harmonic transition-state theory on optB88-vdW//rev-vdW-DF2 run on reaction Al(CH3CH(CH2)CH3)3Cl* + NiCl* → Al(CH3CH(CH2)CH3)2Cl* + Ni(CH3CH(CH2)CH3)Cl* on Al-terminated NiAl(100) (remark: the same calculation in rev-vdW-DF2 missed its lab check on barriers) finished: log10 of the forward rate constant in site⁻¹ s⁻¹ at 200 °C and unit coverages = 4.2, log10 of the forward rate constant in site⁻¹ s⁻¹ at 300 °C and unit coverages = 5.8, log10 of the forward rate constant in site⁻¹ s⁻¹ at 400 °C and unit coverages = 6.8, log10 of the reverse rate constant in s⁻¹ at 300 °C, per site at unit coverages = -1.9
HSE06 run on wurtzite AlN (P63mc), Sc on Al's site next to Ti on Al's site, charge 0, spin 1/2, about Cs symmetry, nucleus: N with 2 Al at 1.85 Å, 1 Sc at 2.03 Å and 1 Ti at 2.03 Å, 2.03 Å from the atom with the most spin finished: principal component of A(¹⁴N) with the smallest absolute value = -0.17 MHz, ¹⁴N HFC principal value A_ii (second largest in magnitude) = -4.59 MHz, largest-magnitude principal value of the ¹⁴N hyperfine tensor = -4.72 MHz, core-polarization contribution to the ¹⁴N isotropic hyperfine coupling constant = -0.41 MHz
RPBE//rev-vdW-DF2 run on Co(CO)3(NO)(ads) → Co(CO)2(NO)(ads) + CO(ads) on the Si-terminated (111) surface of CoSi2 at a N(CH3)2 precoverage of 2.7 nm⁻², A = 1.12 nm² (remark: any barrier to entering the layer is left out; DFT didn't follow the whole path) finished: transition-state energy relative to the gas-phase reactant = 1.94 eV
HISS run on near-interfacial In DB backed by one O and two As in the HfO2/InAs(001) heterostructure (In-terminated substrate), 0.3 Å into the InAs from interface 1, the upper cation-terminated (001) face of InAs against HfO2, total charge 0, reaction: In• + NH3 → In-NH2 + H (remark: one path at one site in one model; the released atom ends up bonded, not free; not checked against measurements) finished: activation energy for the reverse reaction, E_a,r = 0.98 eV
HSE06 run on zircon (ZrSiO4), vacancy–H complex (v_{O}–H_{i}), charge -2, spin 1/2, about C1 symmetry, nucleus: Zr with 1 H at 1.87 Å and 6 O at 2.23 to 2.66 Å, with the most spin (remark: hardly checked against measurements for such a metal; much of the isotropic part may be the PAW potential's error; the isotropic part is numerically unsure by about 3 MHz; the orbital term is left out, and may be large; the isotropic part lacks core polarization) finished: zirconium-91 principal hyperfine coupling (smallest in magnitude) = 45.3 MHz, ⁹¹Zr principal hyperfine coupling constant of intermediate magnitude = 60.6 MHz, A(⁹¹Zr) principal value (largest in magnitude) = 90.9 MHz
r2SCAN with semicore states run on amorphous-phase Ga2O3, O atom (bonded to 3 Ga at 1.82 to 1.95 Å) (the lower in coupling of 2 such), undefected host, quenched structure no. 8 (remark: such values missed their lab check; a learned potential made the glass) finished: NQCC C_Q for ¹⁷O = 4.76 MHz
transition-state theory with Eckart tunneling on PBE0-D3(BJ)//ωB97X-D3(BJ) run on gas-phase ligand-exchange reaction GeCl4 + Ga(CH3)3 → GeCl3CH3 + Ga(CH3)2Cl (remark: not checked against measurements) finished: log10(k_∞/cm³ molecule⁻¹ s⁻¹) at 100 °C = -25.4, log10(k_∞/cm³ molecule⁻¹ s⁻¹) at 200 °C = -23.2, log10(k_∞/cm³ molecule⁻¹ s⁻¹) at 300 °C = -21.7, log10(k_∞/cm³ molecule⁻¹ s⁻¹) at 400 °C = -20.6
HSE06 (relaxed in HSE06) run on intact O2 molecule in the interstitial space of amorphous In–Ga–Zn oxide (In/Ga/Zn = 1/4/1) (remark: a learned potential made the glass; not checked against measurements; it may sooner change its charge at most sites; a lower hop is often missed; one hop doesn't show how mobile it is) finished: site-to-site standard deviation of the lowest activation energy for a single O2 hop (sites beside voids, charge 0) = 0.82 eV
PBEsol on HSE06 geometries run on MgO (Fm-3m), N on O's site next to N on O's site, charge +2, spin 1, about D2h symmetry, nucleus: Mg with 4 O at 1.91 to 2.17 Å and 2 N at 2.01 to 2.03 Å, 2.01 Å from the atom with the most spin, mean of 2 alike (remark: the isotropic part lacks core polarization) finished: A_iso(²⁵Mg) = 1.95 MHz, b(²⁵Mg) = (A∥ − a)/2 = -0.46 MHz
HISS run on near-interface O vacancy in Al2O3/Al0.25Ga0.75N(0001), 3.1 Å deep in a-Al2O3 on Ga-face Al0.25Ga0.75N (0001), interface 1, 3 Al neighbours (remark: one site in one model; a metastable level in HSE06; the same calculation in HSE06 missed its lab check) finished: (+1/0) charge transition level above the VBM of Al0.25Ga0.75N = 3.24 eV
PBEsol at r2SCAN's lattice run on anatase titanium dioxide (I4_1/amd), Al–N complex (Al_{Ti}–N_{O}), charge state +4, C1 symmetry (remark: the structure may be metastable in r2SCAN) finished: average distance between the defect N atom and 2 neighboring O atoms = 1.269 Å, average distance between the defect Al atom and 2 neighboring O atoms = 1.767 Å
r2SCAN run on amorphous mixed oxide of indium, gallium and zinc in the atomic proportions 1:3:2, O atom (bonded to 1 In, 2 Ga and 1 Zn; to 2 Ga and 1 Zn without the defect; 2.68 Å from the defect) at an O vacancy holding two H (charge +2; as one H on metal and a hydroxyl; the missing O was bonded to 2 Ga and 2 Zn; nearest metals Zn at 1.5 Å, Ga at 1.9 Å, Zn at 2.2 Å, Ga at 2.3 Å and Ga at 3.3 Å) (remark: such values missed their lab check; a learned potential made the glass; the sign means little, as η is near 1) finished: NQCC C_Q for ¹⁷O = 3.32 MHz, quadrupolar asymmetry parameter η_Q = 0.95